[PBEsol] Ba1 Ge4 Rh6 (space group P-6m2), neutral germanium vacancy (VGe) (9-fold site), calculated in a cell of 33 atoms: electronic DOS in a window of about ±0.4 eV centered on the Fermi energy = 0.661 states/eV per atom
[r²SCAN] Ag1 Ni1 S4 (space group P2/c): electronic DOS in a window of about ±0.4 eV centered on the Fermi energy = 0.564 states/eV per atom